Calculated properties

compound  system  method  remark  Hirshfeld moment on Ga [μB]  total magnetization [μB]
one Ga atom on free-standing monolayer 1T-HfSe2 with two Se vacancies, one in each face and as close as they can be  at the transition state for passing through  r2SCAN+rVV10  the spin state depends on the k-mesh  0.33  1